Simulation summary

DFT-r2SCAN run on Mn3Al4Si2C2 (C2/c, #15) finished: density = 4.24 g/cm³, cohesive energy = 4.54 eV/atom, states at Fermi level = 0.231 per eV per atom
DFT-r2SCAN run on Zr5Te4 (I4/m) finished: density = 7.01 g/cm³, energy above competing phases = -21 meV/atom, cohesive energy = 5.13 eV/atom, states at Fermi level = 0.62 per eV per atom
DFT-r2SCAN run on Zn2SiO4 (I-42d) finished: density = 4.67 g/cm³, energy above competing phases = 16 meV/atom, cohesive energy = 4.96 eV/atom [expt.: Zn2SiO4 (willemite, R-3): density = 4 g/cm³ (specific gravity of mineral)]
r²SCAN+D4 run on dimercury oxide (Cm, #8) finished: density = 12.03 g/cm³, energy above competing phases = 53 meV/atom, states at Fermi level = 0.03 per eV per atom